Calculated properties

[HSE06 with spin-orbit coupling] Pd3As2S6 [P-3m1, No. 164]: ΔE_g (smallest vertical gap minus band gap, HSE06 with SOC) = 0.34 eV, spin–orbit lowering of the HSE06 gap E_g = 0.00 eV
[HSE06 with spin-orbit coupling] Si2BAs [P-42c]: ΔE_g (smallest vertical gap minus band gap, HSE06 with SOC) = 0.00 eV, spin–orbit lowering of the HSE06 gap E_g = 0.05 eV